First-principles data

Compound; Symmetry; Case; Method; Remark; Result
the reaction NH3* + I* → NH2* + HI* on Si-terminated CoSi2(111); -; -; harmonic transition-state theory on r2SCAN+rVV10//rev-vdW-DF2; the same calculation in rev-vdW-DF2 missed its lab check on barriers; "log10 of the forward rate constant in s⁻¹ (200 °C, per site at unit coverages) -3.9; log10 of the forward rate constant in s⁻¹ (300 °C, per site at unit coverages) -1.1; log10 of the forward rate constant in s⁻¹ (400 °C, per site at unit coverages) 1.0; log10 of the backward rate constant in s⁻¹ (300 °C, per site at unit coverages) 9.2"
Ca2HfO4 (Ruddlesden-Popper); -; vanishing stress tensor; DFT-PBEsol; not checked against measurements; energy relative to 1 perovskite CaHfO3 + 1 rock-salt CaO 225.0 meV per formula unit
monoclinic (P21/c) HfO2 with Ce on 6.25% of the cation sites; -; clamped to the polar phase's (001) plane at -3% biaxial strain, in its own lowest orientation, one quasi-random Hf30Ce2O64 cell; DFT (LDA); not checked against measurements; energy relative to the polar Pca21 film -20.3 meV per formula unit
α-cristobalite SiO2(101) with 4.9 single silanols per nm²; -; etch step (*O)3Si(OH) + H2O(g) + NH3(g) → (*O)2Si(OH)2 + *OH + NH3(g) (H2O breaking the Si-O back bond, with NH3 as the proton's relay), 1.63 nm² cell; HSE06-D3(BJ)//r2SCAN+rVV10 with a CCSD(T) cluster correction; "r2SCAN+rVV10 missed its lab check on barriers; a better way to the gas may need less"; overall barrier (largest rise from any state to a later one, desorption included) 1.48 eV
Zr(NMe2)4 adsorbed on bare RuAl(110); -; undissociated, 1.00 molecules/nm²; vdW-DF2; -; shortest bond from adsorbate N to surface Ru 2.34 Å
Sc-doped polar orthorhombic Hf0.5Zr0.5O2 (Pca2₁) with Sc on 6.25% of cation sites and charge-compensating vacancies on 1.56% of O sites; -; (001) film with εxx = εyy = -1% in the film plane, one Hf15Zr15Sc2O63 SQS supercell, all polar units switched together via the tetragonal phase; HSE06 on r2SCAN+rVV10 geometries; -; calculated band gap (at the transition state) 5.5 eV
beta-Ga2O3; C2/m; C_i, charge +3, spin 1/2, about Cs symmetry, nucleus: C with 3 O at 1.35 to 1.37 Å, part of the defect and with the most spin; hybrid DFT (HSE06); this charge is never the stable one; "principal ¹³C hyperfine value (smallest in size) 270 MHz; principal ¹³C hyperfine value (middle in size) 271 MHz; principal ¹³C hyperfine value (largest in size) 464 MHz; core-polarization part of the isotropic ¹³C hyperfine coupling -67.6 MHz"
decomposition of adsorbed PO to O and P adatoms over nickel-terminated delta-Ni2Si(100) (lattice constants ordered b < a < c); -; -; r2SCAN+rVV10//rev-vdW-DF2; "not checked against measurements; the surface itself rearranges"; reaction energy (each species adsorbed separately) -0.61 eV
tetragonal perovskite PbTiO3; -; Zr_Pb; hybrid DFT (HSE06); a further charge may be stable; "highest stable charge 2 e; lowest stable charge 0.00 e"
gaseous RuO3; -; partial pressure 10 Pa in 100 Pa of N2; unimolecular rate theory on CCSD(T)//PBE0-D3(BJ); "the same calculation in ωB97M-V missed its lab check on main-group rates; the fastest channel needs a change of spin, so may be far slower"; "log10 of an upper bound on the total one-step unimolecular decomposition rate in s⁻¹ (100 °C) -47.5; log10 of an upper bound on the total one-step unimolecular decomposition rate in s⁻¹ (200 °C) -34.8; log10 of an upper bound on the total one-step unimolecular decomposition rate in s⁻¹ (300 °C) -26.6; log10 of an upper bound on the total one-step unimolecular decomposition rate in s⁻¹ (400 °C) -20.9"
Si(100)-(2×1) surface made up of H–Si–Si–OH dimers with all OH groups on one side of the row; -; band of the antisymmetric Hf-Cl stretch of Cl bonded to Hf (one mode per cell) at the reacting site after the step O-H* + HfCl4 → O-HfCl3* + HCl, A_cell = 1.2 nm²; r2SCAN+rVV10; "not checked against measurements; this method's intensities are noisy on Si and Ge, and weak ones by twofold or more; the product may have lower forms; less sure, as it couples to atoms that were held"; infrared intensity (per cell, field normal to the surface) 17 km/mol
w-AlN:Sc with Sc at 25% of cation sites; -; (0001) film, equibiaxial strain -2%, one SQS realization, cell contents Al36Sc12N48; r2SCAN+rVV10; -; "volume per cation site 21.97 Å³; c/a ratio 1.615; mean internal parameter u 0.3822; mean in-plane stress (positive if tensile) -7.5 GPa"
SiH2Cl2 adsorbed on bare Ni(111); -; coverage 1.20 per nm², reacted: split into SiHCl (on Ni), H (on Ni) and Cl (on Ni), 1 Si-H and 1 Si-Cl bonds opened; vdW-DF2; the same calculation in r2SCAN+rVV10 missed its lab check; reactive adsorption energy from the gas (negative if exothermic) -1.12 eV
the gas-phase dissociative ionization e⁻ + Zn(OEt)2 → Zn(OEt)⁺ + OEt + 2 e⁻; -; -; B2GP-PLYP-D3(BJ)//ωB97X-D3(BJ); "not checked against measurements; a structure keeps a stray imaginary mode"; thermochemical threshold energy at 0 K 11.73 eV
F occupying the oxygen site in underdense a-InGaZnO4 (ρ = 5.53 g cm⁻³); -; oxygen site, nearest neighbors in the defect-free cell: Ga 1.90 Å, Zn 2.02 Å, In 2.11 Å, Zn 2.12 Å; DD-PBE0; "a learned potential made the glass; not checked against measurements; one site in one model; the ion has left its site, so it's more like an interstitial near a neutral vacancy; includes a lasting rearrangement of the glass"; transition level below conduction band (+1/-1) 0.06 eV
tetragonal P42/nmc phase of HfO2 with Y on 6.25% of the cation sublattice, 1.56% of O sites vacant for charge compensation and a further 1.56% vacant without compensation; -; zero stress, one Hf30Y2O62 special quasirandom structure (SQS); DFT (r2SCAN); "not checked against measurements; the tetragonal cell is distorted, and is tetragonal only on average"; calculated band gap (counting any defect levels) 1.6 eV
the gas-phase ion-pair formation e⁻ + SiMeCl3 → SiMeCl2⁺ + Cl⁻ + e⁻; -; -; CCSD(T)//ωB97X-D3(BJ); not checked against measurements; thermochemical threshold energy at 0 K 8.54 eV
reaction cyclo[CH(SiCl2)CHCHCHCH]* → (Cp)* + SiCl2* on Si-terminated ZrSi2(021) (axes c < a < b); -; -; optB88-vdW//rev-vdW-DF2; not checked against measurements; reaction energy (each species adsorbed separately) -0.34 eV
amorphous solid Rh20Si80; -; quenched from the melt; r2SCAN on PBEsol geometries; a learned potential made the glass; "rough share of the projected density of states at the Fermi level (on Rh) 50 %; rough share of the projected density of states at the Fermi level (on Si) 50 %"
sandwich of non-crystalline SiO2 between TaN(001) slabs (oxygen content raised by 4.0 atoms per nm²); -; "O atom (bonded to 1 Si at 1.65 Å and 1 Ta at 1.92 Å with an angle of 156°; 2.2 Å into the amorphous SiO2 from the electrode's outer plane) in a stack"; LAK ΔSCF on r2SCAN geometries; "atoms' shifts narrowly missed their lab check; one small model of the interface; the shift's zero is unsure by a few tenths of an eV"; core-level O 1s binding-energy shift (relative to the mean line 3 to 5.5 Å from the metal in the amorphous SiO2) -1.37 eV
SiI2 adsorbed on Si-terminated tetragonal WSi2(112); -; -; r2SCAN+rVV10//rev-vdW-DF2; "the same calculation in rev-vdW-DF2 missed its lab check on binding energies; a pose with a barely broken bond is lower; some starts fell apart, so it may be short-lived"; "harmonic free energy of adsorption at 10 Pa (200 °C) -1.45 eV; harmonic free energy of adsorption at 10 Pa (300 °C) -1.18 eV; harmonic free energy of adsorption at 10 Pa (400 °C) -0.91 eV"
Ta2NiS5; Cmcm; structure optimized with r2SCAN, axes chosen so that c > b > a; PBEsol + Boltzmann transport with a constant relaxation time; "the same calculation in r2SCAN missed its lab check on Hall coefficients for a constant mean free path; without dispersion, so weakly bound layers or chains may lie too far apart; it has a gap, or nearly one, in some functional, so may be no metal; the mean Hall coefficient's sign depends on the scattering that is assumed; so anisotropic that a polycrystal's value can lie far from the mean; numerically unsure, as it hardly conducts in one direction"; "ordinary weak-field Hall coefficient at 295 K (negative if electron-like) (field along a) 31.4 ×10⁻¹⁰ m³/C; ordinary weak-field Hall coefficient at 295 K (negative if electron-like) (field along b) 142 ×10⁻¹⁰ m³/C; ordinary weak-field Hall coefficient at 295 K (negative if electron-like) (field along c) -90.7 ×10⁻¹⁰ m³/C; ordinary weak-field Hall coefficient at 295 K (negative if electron-like) (averaged over directions) 27.5 ×10⁻¹⁰ m³/C"
baddeleyite (ZrO2); -; Cu_Zr, charge +2, spin 3/2, about C1 symmetry, nucleus: O with 3 Zr at 2.08 to 2.18 Å and 1 O at 2.28 Å, 4.97 Å from the atom with the most spin; r2SCAN on HSE06 geometries; "a lower, rearranged state exists; the ground state is unsure; in a test radical the isotropic part was over 25% off the all-electron value"; "isotropic ¹⁷O hyperfine coupling a -19.7 MHz; axial ¹⁷O hyperfine coupling b (A∥ = a + 2b) -14.6 MHz"
TaN; P-6m2; WC structure, uniaxial tensile stress along [0001] superimposed on a constant 8 GPa hydrostatic pressure, stress and strain measured from the pressurized state; DFT (r2SCAN); -; volume change (at 15% tensile strain) 10.8 %